Zn4RhSc5 (#123)
functional: TM
electronic DOS in a window of about ±0.2 eV centered on the Fermi energy: 0.796 states/eV per atom

CoHfGe (#62), uniaxial [010] strain of +1%
functional: DFT (PBEsol)
calculated band gap: 0.00 eV

GaNbO4 (C2/m), +1.5% uniaxial strain along [100], other dimensions held
functional: PET-OMat-S (machine-learned potential)
strain energy Es: 1.993 meV atom⁻¹
axial stress under uniaxial loading (tensile positive): 3.197 GPa

C4H12Si (#62)
functional: r2SCAN+D3(BJ)
calculated Eg (direct): 6.328 eV